## TaKS4 (P1)
HSE results
heat of formation: -0.97 eV per atom

## IrBi2Te5 (P-3m1)
r2SCAN+rVV10 results
heat of formation: -0.23 eV per atom

## MoSc2O5 (P21/c)
r²SCAN results
heat of formation: -3.16 eV per atom

## double perovskite ScCa2SbO6
r²SCAN results
heat of formation: -2.97 eV per atom

## WNbSrTe5 (P21/m)
r²SCAN results
heat of formation: -0.69 eV per atom

## Cu2Lu2O7 (Fd-3m)
r2SCAN+U results
heat of formation: -1.94 eV per atom

## ZrMnSe3 (R3c)
r2SCAN+rVV10 results
heat of formation: -1.23 eV per atom

## NaAgCuAuS2 (P4/nmm)
r²SCAN results
heat of formation: -0.36 eV per atom

## GaHfF7 (Cmmm)
r2SCAN+rVV10 results
heat of formation: -3.45 eV per atom

## Cr2ScAs2 (I4/mmm)
r2SCAN+rVV10 results
heat of formation: -0.50 eV per atom

## WTaCuO7 (P21/c)
r2SCAN+rVV10 results
heat of formation: -2.10 eV per atom

## PtCoMn (P-3m1)
r²SCAN results
heat of formation: -0.26 eV per atom

## PdVAs (P-62m)
r²SCAN results
heat of formation: -0.45 eV per atom

## ScNbSe4 (P-1), no spin
r2SCAN+rVV10 results
heat of formation: -1.23 eV per atom

## AlWCa2 (P-1)
r²SCAN results
heat of formation: -0.06 eV per atom

## TiGeNbTe4 (P-1)
r2SCAN+rVV10 results
heat of formation: -0.59 eV per atom

## PbBaO2 (C2/c)
r2SCANh results
heat of formation: -2.02 eV per atom

## Sc2Te2Se (Fddd)
r2SCAN+rVV10 results
heat of formation: -1.61 eV per atom

## AgNdRaTe3 (Cmcm)
r2SCAN+rVV10 results
heat of formation: -1.48 eV per atom

## ScClF6 (Cmcm)
r²SCAN results
heat of formation: -2.43 eV per atom

## Mo4AlN5 (R3m)
r²SCAN results
heat of formation: -0.59 eV per atom

## LiTiCoGe (F-43m)
r²SCAN results
heat of formation: -0.51 eV per atom

## Ti2ZrC (Cm)
r²SCAN results
heat of formation: -0.54 eV per atom

## NiLaO2 (C2/m)
r2SCANh results
heat of formation: -2.52 eV per atom

## NaLaMn2O6 (Pmma)
r2SCAN+U results
heat of formation: -2.40 eV per atom

## TiCa3N3 (Cmcm)
r²SCAN results
heat of formation: -1.24 eV per atom

## C-type Sc2O3
r2SCAN+U results
heat of formation: -3.95 eV per atom
experimental value: formation enthalpy = -1909 kJ/mol (cubic)

## Au3V2P3 (P21/m)
r2SCAN+rVV10 results
heat of formation: -0.40 eV per atom

## TaMgO (Cm), NM calculation
r²SCAN results
heat of formation: -1.89 eV per atom

## Al2GaBN4 (P21)
r²SCAN results
heat of formation: -1.24 eV per atom

## La4BiSbO10 (P-1), no spin
r2SCAN+rVV10 results
heat of formation: -2.98 eV per atom

## InScZnSe4 (P21/m)
r2SCAN+rVV10 results
heat of formation: -1.18 eV per atom